DFT results

1. WMoS4, sheet, +0.75% biaxial strain in its plane: GGA-PBE E_vac − E_VBM 5.81 eV
2. CuAlTe2, freestanding sheet, uniaxial strain ε_yy = +3%, y in-plane and ⊥ shortest lattice vector: optB88-vdW E_vac − E_VBM 4.60 eV
3. WTeSe, freestanding sheet, lattice parameters set to WTeS values: GGA-PBEsol E_vac − E_VBM 4.76 eV
4. ordered W0.5Mo0.5Te2, freestanding sheet: BLYP E_vac − E_VBM 4.52 eV
5. WSSe, sheet, -0.75% biaxial strain in its plane: HSE06 hybrid DFT (remark: doubtful) E_vac − E_VBM 6.11 eV
6. VSeTe, freestanding sheet: GGA-PBE (remark: doubtful) E_vac − E_VBM 5.35 eV
7. InS, sheet, +2.4% biaxial strain in its plane: HSE06 hybrid DFT E_vac − E_VBM 6.78 eV
8. TiSSe, freestanding sheet, lattice parameters set to HfSSe values: LDA+SOC (remark: doubtful) E_vac − E_VBM 5.75 eV
9. InTe, freestanding sheet: HSE06@PBE E_vac − E_VBM 5.76 eV
10. SnSeS, freestanding sheet, +0.75% in-plane biaxial strain: DFT-LDA E_vac − E_VBM 6.37 eV
11. BiI3, freestanding sheet: PBE+D3 E_vac − E_VBM 6.60 eV
12. ordered AlSe0.5S0.5, freestanding sheet: PBEsol+D3(BJ)-ATM+SOC (remark: doubtful) E_vac − E_VBM 6.07 eV
13. ScSbTe3, sheet: RPBE E_vac − E_VBM 5.06 eV
14. In3GaTe2Se2, freestanding sheet: HSE06 hybrid DFT (remark: doubtful) E_vac − E_VBM 6.09 eV
15. TiSTe, freestanding sheet: BLYP (remark: doubtful) E_vac − E_VBM 4.70 eV
16. ordered InSe0.5S0.5, freestanding sheet: HSE06 hybrid DFT (remark: doubtful) E_vac − E_VBM 6.07 eV
17. InGaSe2, sheet, -0.75% biaxial strain in its plane: HSE06 hybrid DFT (remark: doubtful) E_vac − E_VBM 6.54 eV
18. BiSbS3, freestanding sheet: HSE06@PBE E_vac − E_VBM 6.29 eV
19. Sn3ZnO4, freestanding sheet, +1.5% in-plane biaxial strain: r²SCAN+rVV10 (remark: doubtful) E_vac − E_VBM 5.57 eV
20. GeAsSe, freestanding sheet: HSE06@PBE E_vac − E_VBM 6.18 eV
21. GeTiO3, freestanding sheet: HSE06 hybrid DFT E_vac − E_VBM 6.33 eV
22. Pb2SSe, sheet, +1% biaxial strain in its plane: HSE06@PBE E_vac − E_VBM 4.66 eV
23. GaTe, freestanding sheet, +3% in-plane biaxial strain: HSE06 hybrid DFT E_vac − E_VBM 5.59 eV
24. W2Te3S, sheet, +1.5% biaxial strain in its plane: HSE06 hybrid DFT (remark: doubtful) E_vac − E_VBM 5.44 eV